Calculated properties

gas-phase adduct of Mo(NH2)Cl4 with NH3 preceding protonolysis to Mo(NH2)2Cl3 and HCl, doublet state by ωB97X-D3(BJ) → S − S(separated reactants) at 298 K and 1 bar -144.6 J/(mol K), sum of Hirshfeld charges on the atoms of the first reactant -0.21 e, sum of atomic spin populations over the first reactant 0.98
initially clean W(110) after adsorption of 4.7 Br atoms per nm², 0.85 nm² slab cell by r²SCAN+rVV10 (remark: from a provisional projection) → ICOHP_avg,before of retained W–W back bonds for surface W that ends up bonded to 1 added Br -2.60 eV, ⟨ICOHP⟩ of intact W–W backbonds, after modification, surface W with 1 added Br -2.51 eV
oxidative addition (OA) saddle point of the gas-phase reaction Mo(CH2CHCHCH2)2 + CH3CH2I → Mo(CH2CHCHCH2)2(C2H5)I, singlet reaction channel by ωB97X-D3(BJ) → imaginary-mode wavenumber (magnitude) 78 1/cm, sum of Hirshfeld charges on the atoms of the first reactant -0.27 e
elementary step (CH3)2NNH2* → N(CH3)2* + NH2* over Mo(110) in the presence of 1.7 preadsorbed C6H6 species per nm², slab cell with a surface area of 1.75 nm² by harmonic transition-state theory on rev-vdW-DF2 (remark: this method missed its lab check on clean surfaces' barriers; any barrier to entering the layer is left out; may be too fast, as any rise to the separated fragments isn't counted) → common logarithm of the reaction probability per surface collision from the gas phase at 300 °C, layer blocking not included 0.0
gaseous PBr, name: phosphorus monobromide by G0W0@ωB97X-D3(BJ)//ωB97X-D3(BJ) (remark: not checked against measurements) → electron binding energy of occupied level 7, numbered downward from the highest with degenerate levels taken together 19.1 eV, electron binding energy of occupied level 8, numbered downward from the highest with degenerate levels taken together 25.2 eV
alpha-cristobalite SiO2 (101) surface, single silanol coverage 4.9 /nm², reaction O-Zr(NEtMe)3* + O3 → O-Zr(NEtMe)2(NMeCHMe-OOOH)* (oxidant's insertion; following O-H* + Zr(NEtMe)4 → O-Zr(NEtMe)3* + HNEtMe; the grafted Zr is bonded to one O and one OH of the surface), in-plane supercell area 1.63 nm² by RPBE//r²SCAN+rVV10 (remark: not checked against measurements; a higher saddle may lie on the way; a spin crossing wasn't calculated; one determinant describes ozone poorly) → ΔE‡ measured from the infinitely separated reactants -0.63 eV, reverse activation barrier with an intermediate as starting state 1.12 eV
germanium (100) surface in the 2×1 reconstruction with one hydrogen atom bonded to each dimer atom, O atom (in HO3Ru; bonded to Ru) of reacted RuO4 (split into GeHO3Ru (with GeH from the slab, on Ge) and O (on Ge)), surface concentration Γ = 0.78 nm⁻² by r²SCAN ΔSCF on r²SCAN+rVV10 geometries (remark: not checked against measurements; other products may be lower; less sure, as electrons probably drifted into a level that the hole pulls down) → O 1s binding energy shift relative to O bonded to Ru in gas-phase RuO4 -4.22 eV, final-state relaxation contribution to the O 1s chemical shift from oxygen bonded to ruthenium in the free RuO4 molecule -3.43 eV
tetragonal SrTiO3 in I4/mcm, Os on Ti's site, charge +2, spin 1, about C1 symmetry, nucleus: O with 1 Os at 1.88 Å, 1 Ti at 2.12 Å and 2 Sr at 2.71 to 2.79 Å, 1.88 Å from the atom with the most spin, mean of 2 alike by r²SCAN on HSE06 geometries (remark: some of the distortion may be the host's own; the sign means little, as η is near 1) → ¹⁷O quadrupolar coupling constant C_Q -2.72 MHz
Mn3 cluster on Ti(0001) by GGA-PBEsol (remark: the slab's magnetism may be an artefact; the same calculation in r2SCAN+rVV10 missed its lab check; reactions weren't searched for, so a lower one may exist) → energy of the surface-bond-breaking configuration relative to the lowest-energy intact configuration -0.25 eV
gaseous Fe2(iPr-amd)4, from the C2/c polymorph, 2 formula units per primitive cell by rev-vdW-DF2 → permanent dipole moment 0.21 D, average length of the Fe–N bonds 2.080 Å
bare, unpassivated (110) RuAl, surface Al atom (bonded to 6 Ru and 3 Al, and to C of the adsorbate; 0.1 Å below the adsorbate-free surface's top heavy atom) beside intact adsorbed phenol, surface concentration Γ = 1.00 nm⁻² by PBEsol ΔSCF on r²SCAN+rVV10 geometries (remark: its lab check passed, but had no case like this) → Al 2p3/2 relative binding energy (substrate line set to zero) 0.46 eV
corundum (aluminum oxide), complex formed by C at the Al position and C at the Al position, charge +4, Ci symmetry, local vibrational mode: the 2nd highest of 6, shared by the defect's C and C by r²SCAN → fraction of the mode's kinetic energy on the other of the two defect C atoms 0.38, KE(C)/KE(mode) for one of the defect's two C atoms 0.33, fraction of the mode's kinetic energy on an O atom 1.26 Å from the defect's C (larger fraction of 2 such atoms) 0.13, KE(O)/KE(mode) for O at 1.26 Å from defect C (lower ratio of 2 such atoms) 0.12, angle between the c axis and the displacement of the other of the two C atoms in the defect 84 deg
hydroxylated wurtzite ZnO(0001), with 5.6 bridging OH per nm², reaction O-InEt2* + H2O → O-InEt(OH)* + C2H6 (co-reactant's ligand exchange; following O-H* + InEt3 → O-InEt2* + C2H6; the grafted In is bonded to one O and one OH of the surface), 1.08 nm² cell by RPBE//r²SCAN+rVV10 (remark: r2SCAN+rVV10 missed its lab check on barriers; a higher saddle may lie on the way; the barrier may be largely the molecule's release from another site; the polar slab has an unscreened field; the saddle covers only a later part of the step; the saddle covers only part of the step) → reverse barrier height with respect to the products in their adsorbed state 1.81 eV
hexagonal boron nitride, complex formed by a N vacancy defect and Si at the B position, at the measured lattice, charge -1, spin 1/2, about C2 symmetry, nucleus: B with 3 N at 1.40 to 1.44 Å, 4.13 Å from the atom with the most spin, mean of 2 alike by r²SCAN on HSE06 geometries (remark: in a test radical the isotropic part was over 25% off the all-electron value) → isotropic component of the boron-11 hyperfine interaction 4.05 MHz, axial part b of the boron-11 hyperfine tensor (where A∥ = a + 2b) 1.04 MHz
4H-silicon carbide, complex formed by Mg at the Si position and C on the Si site, first defect on the hexagonal (h) and second on the cubic (k) Si site, net magnetic moment 3 μB when the charge is +1 and 2 μB when it is 0 by HISS (remark: the spin is unsure; such values missed their lab check) → vertical emission energy for radiative electron capture at charge state +1 2.73 eV, vertical optical ionization energy, electron to the conduction band, initial charge state 0 3.57 eV, E_em^vert (h⁺ capture, initial q = 0) 0.11 eV, vertical optical ionization energy, hole to the valence band, initial charge state +1 0.95 eV
monoclinic zirconium dioxide in P21/c, No. 14, Mo at the Zr position, charge +1, spin 1/2, about C1 symmetry, nucleus: O with 1 Mo at 1.88 Å and 2 Zr at 2.20 to 2.22 Å, 1.88 Å from the atom with the most spin by HSE → isotropic ¹⁷O HFCC 3.20 MHz, uniaxial hyperfine constant b of the oxygen-17 nucleus (A∥ = a + 2b) -7.93 MHz, ¹⁷O quadrupolar coupling constant C_Q 3.23 MHz, asymmetry parameter of the electric-field-gradient (EFG) tensor 0.63, spin density integrated over the atom's Voronoi cell 0.027 electrons, atomic p spin population ρ_p (PAW sphere) 0.004 electrons
Nb2 cluster adsorbed on monolayer MoSe2, putative global minimum, unreacted with the surface by GGA-PBEsol (remark: the same calculation in r2SCAN+rVV10 missed its lab check; rests on an intact structure that is metastable against reacting with the surface; the program warned about an electronic state) → mean adsorption energy per atom relative to free atoms (positive = exothermic) 3.94 eV
reaction CoCp(CO)2* → CoCp(CO)* + CO* on Si-terminated CoSi2(111) precovered with 2.7 N(CH3)2 per nm², slab cell with a surface area of 1.49 nm² by harmonic transition-state theory on RPBE//rev-vdW-DF2 (remark: may be too fast, as any rise to the separated fragments isn't counted; the reactant is unbound in this method, so this means little) → log₁₀ of the forward rate constant k_f (s⁻¹) at 200 °C 9.2, log₁₀ of the forward rate constant k_f (s⁻¹) at 300 °C 9.9, log₁₀ of the forward rate constant k_f (s⁻¹) at 400 °C 10.4
the first transition state in the aqueous cleavage of the Ge-O bond of Ge(GeH3)(OH)2-OGeH3 (a cluster model of germanium's native oxide) by HCl, 3 further explicit waters, etchant at 1 mol/L, its parts already together, associative path; at this point: Ge-Cl forms and H transfer by ωB97M-V/SMD//B3LYP-D4 → Wiberg index of the scissile Ge–O bond to the leaving group 0.62, IAO charge on the central Ge atom 1.28 e, leaving O atom charge (IAO) -0.84 e, Wiberg bond index of the forming Ge–Cl bond 0.19
amorphous In-Ga-Zn oxide (In:Ga:Zn = 2:1:2), O atom (bonded to 2 In and 2 Zn at 1.98 to 2.27 Å), defect-free, quenched sample 5 by HSE06 on r²SCAN geometries (remark: such values missed their lab check; a learned potential made the glass) → ¹⁷O quadrupolar coupling constant C_Q 6.35 MHz
bare Pd(111) slab, surface Pd atom (bonded to 9 Pd, and to Si of the adsorbate; level with the adsorbate-free surface's top heavy atom; one of 2 alike) beside reacted SiH2I2 (split into SiH (on Pd), H (on Pd) and 2 × I (on Pd)), surface concentration Γ = 0.95 nm⁻² by r²SCAN on r²SCAN+rVV10 geometries (remark: other products may be lower) → Pd Bader charge (ground state) -0.35 e, QTAIM charge of Pd in the presence of the core hole, including the hole's charge -0.08 e
Mg/Nb co-doped tetragonal Hf0.5Zr0.5O2 (P42/nmc) with 6.25% Mg and 12.5% Nb on the cation sites, zero pressure, one Hf13Zr13Nb4Mg2O64 SQS by r²SCAN+rVV10 (remark: the tetragonal cell is distorted, and is tetragonal only on average) → effective coordination number around Nb 5.5, average bond length of Nb 1.991 Å, effective coordination number around Hf 6.5, average bond length of Hf 2.127 Å, effective coordination number around Zr 6.5, average bond length of Zr 2.139 Å
the reaction Al(CH3)2Cl* → Al(CH3)2* + Cl* on Al-terminated Ni2Al3(10-11) by rev-vdW-DF2 → Al-Cl bond length in the transition state (breaking bond) 3.00 Å, rigid-slab imaginary frequency at the first-order saddle point, given as a positive number 97 1/cm, Bader charge on the adsorbate in the transition state (net) -1.35 e, ZPVE correction to the forward barrier height -0.01 eV
ferroelectric orthorhombic hafnia, In at the Hf position, μ_tot(q = 0) = 1 μB, μ_tot(q = -1) = 0 μB by HISS (remark: the same atoms are lower as another defect; such values missed their lab check) → vertical emission energy for radiative electron capture at charge state 0 4.42 eV, vertical optical ionization energy, hole to the valence band, initial charge state 0 2.54 eV